Calculated properties

HSE06 + one-dimensional multiphonon theory gives an Ir-on-Ga substitution in monoclinic gallium oxide (6-coordinate Ga site, mean Ga–O bond length 2.00 Å, spin-only moments 2 μB (charge +2) and 1 μB (charge +1)) (remark: the host also self-traps holes; other routes probably dominate; the repulsion is overstated; such values missed their lab check badly, and real capture can be far faster) a direct multiphonon hole capture cross-section at room temperature, charge state +1 of 1.1e-22 cm², a direct multiphonon hole capture cross-section at 150 K, charge state +1 of 3.4e-24 cm², a direct multiphonon hole capture cross-section at 450 K, charge state +1 of 6e-22 cm², a C_p (300 K, direct multiphonon capture, defect charge q = +1 before capture) of 6.8e-16 cm³/s and an activation energy of the hole capture cross section near 300 K for charge state +1 of 0.12 eV.
r²SCAN gives GaSb (F-43m) with Ge replacing 1.56% of the Sb atoms (2.7×10²⁰ cm⁻³) (ordered neutral dopants, r2SCAN+rVV10 lattice parameters of the pristine host, spin-orbit coupling neglected) (remark: not checked against measurements) a L-valley offset from the conduction band edge in the undoped material of 0.194 eV, a L-valley energy relative to the conduction band edge (doped minus undoped) of 0.006 eV, an energy of the Δ valley (0.81 of the way from Γ to X) above the conduction band minimum in the undoped host of 0.558 eV and a Δ(E_valley − E_c), doped minus undoped, for the CB valley at 0.81 of Γ→X of 0.009 eV.
HSE06 predicts that a pair made of a C-on-O substitution and a W-on-Hf substitution in m-hafnium oxide (charge -2, spin 1, on the O site with 4 Hf at a mean 2.20 Å, about C1 symmetry, nucleus: Hf with 6 O at 2.08 to 2.27 Å and 1 C at 2.16 Å, 3.26 Å from the atom with the most spin) (remark: hardly checked against measurements for such a metal; the isotropic part lacks core polarization) has a ¹⁷⁷Hf principal hyperfine coupling constant (smallest in magnitude) of 21.1 MHz, an intermediate-magnitude principal value of the ¹⁷⁷Hf hyperfine tensor of 22.7 MHz and a ¹⁷⁷Hf principal hyperfine coupling constant (largest in magnitude) of 22.9 MHz.
r²SCAN gives an O atom (bonded to 2 In and 1 Ga; 3.14 Å from the defect) at interstitial H (charge -1; as a hydroxyl; nearest metals Ga at 2.4 Å, Zn at 2.4 Å, Ga at 2.5 Å, Ga at 2.5 Å and In at 2.8 Å) in amorphous phase of In-Ga-Zn-O with 1:4:1 cation stoichiometry (remark: such values missed their lab check; a learned potential made the glass; metals trap two of the electrons, and in HSE06 such forms are almost never as stable as charge +1) a ¹⁷O quadrupole coupling constant (C_Q) of 5.06 MHz and an electric field gradient asymmetry parameter of 0.69.
r²SCAN on r²SCAN+rVV10 geometries predicts that a C atom (bonded to 3 H and N; one of 8 alike) of intact adsorbed Hf(NMe2)4 on La2O3(0001) (hexagonal phase, clean surface) (at a coverage of 0.83/nm²) (remark: a little less sure, as it converged slowly) has a Bader charge on core-ionised C, counting the hole's positive charge of -0.78 e and a gain in QTAIM electron population of the adsorbate due to the core hole (exaggerates the charge transfer) of 0.13.
LAK on r²SCAN geometries predicts that a Zn atom (bonded to 4 O and 1 H; to 4 O without the defect; 2.09 Å from the defect) at interstitial H (charge -1; as H on metal; nearest metals In at 1.8 Å, Zn at 1.9 Å, Zn at 2.1 Å, In at 2.9 Å and In at 2.9 Å) in amorphous In-Zn oxide (In:Zn = 1:2) (remark: such values missed their lab check; a learned potential made the glass; usually not the lowest form at this charge) has a ⁶⁷Zn quadrupolar coupling constant C_Q of -14.6 MHz.
ωB97X-D3(BJ) predicts that the transition state for the gas-phase protolysis reaction PtF6 + CH3OH → Pt(CH3O)F5 + HF (triplet PES, step 1/2) has a H-F internuclear distance for the bond formed in going from reactants to products of 0.95 Å and a Mayer bond order for the hydrogen–fluorine bond established in the course of the reaction of 0.89.
r²SCAN predicts that an O atom (bonded to 1 In and 2 Ga; 3.74 Å from the defect) at interstitial H (charge +1; as a hydroxyl; nearest metals Ga at 2.2 Å, In at 2.6 Å, In at 3.0 Å, Ga at 3.1 Å and In at 3.2 Å) in amorphous In-Ga oxide (In:Ga = 3:1) (remark: not checked against measurements; a learned potential made the glass; without the cell's charged background, about 0.2 eV higher per unit of positive charge; with the core hole its sign may differ) has an initial-state ΔBE(O 1s) vs. the O mean in the defect-free film of 0.33 eV and an initial-state contribution to the O 1s binding energy shift, referenced to the same atom with no defect present of 0.00 eV.
ωB97M-V/C-PCM//B3LYP-D4 predicts that the aqueous oxidation of the Si-Si bond of SiH-Si at a corner of a ten-atom cage cut from silicon and capped with H, as on a (111) face (a cluster model of silicon) by H2SO5 (+3 explicit H2O, [preassociated etchant] = 1 M, one-step oxidation) (remark: this method missed its lab check) has a ΔG‡ at 25 °C (maximum rise in G from the reactants or any prior minimum) of 160.7 kJ/mol and a log10(k_Eyring/s⁻¹) per bond at 25 °C with 1 mol/L pre-associated etchant of -15.4.
r²SCAN+rVV10 predicts that polar orthorhombic (Pca21) Hf0.5Zr0.5O2 with Ca on 6.25% of the cation sites and Ta on 12.5% of the cation sites (stress-free, Hf13Zr13Ta4Ca2O64 SQS supercell, one configuration) (remark: not checked against measurements) has an ε_∞ (mean) of 4.92.
rev-vdW-DF2 predicts that the band of the scissor of NH2 bonded to Hf and Si (2 modes per cell) at the reacting site after the step N-H* + N-HfCl3* → (N)2HfCl2* + HCl (earlier: HfCl4 binds at N-H and loses Cl as HCl) on β-Si3N4(0001) with 6.0 NH2 and 6.0 NH per nm² (1.5 nm² cell) (remark: such values missed their lab check in r2SCAN+rVV10; the product may have lower forms) has an ω_harm (intensity-weighted mean) of 1511 cm⁻¹.
ωB97M-V//ωB97X-D3(BJ) predicts that the gas-phase ligand exchange Ta((CH3)3CN)(N(CH3)2)3 + SiH2Cl2 → Ta((CH3)3CN)(N(CH3)2)2Cl + SiH2ClN(CH3)2 (remark: not checked against measurements) has an enthalpy of the singlet transition state for step 1 of 2 relative to the separated reactants at 298 K of -20.9 kJ/mol.